With RPBE, we obtain for Y migration along the hcp Ru (10-12)[1-210] symmetric tilt GB (remark: the same calculation in r2SCAN missed its lab check) a segregation energy relative to the most stable site in bulk Ru (negative = favourable) of -1.42 eV.